## cubic SrHfPb$_2$O$_6$ (F$\bar{4}$3m, cubic)
MACE-MPA-0 (machine-learned potential) results
heat of formation: -2.2 eV atom⁻¹